At the RPBE on r²SCAN geometries level, the point defect Nb_{Al} in Mo3Al (No. 223) (remark: not checked against measurements) shows a solution energy of Nb relative to bulk Nb and bulk Al of 1.56 eV.
According to DFT (r2SCAN), an Rh atom dissolved interstitially in amorphous SnO2 (q = +3 e, Fermi level in mid-gap, arithmetic mean over the global-minimum sites of the cells) (remark: not checked against measurements; a learned potential made the glass; charge or spin leaves the guest in some cells) has an E_sol vs. bulk Rh of -1.74 eV and a solution energy relative to a free Rh atom of -7.14 eV.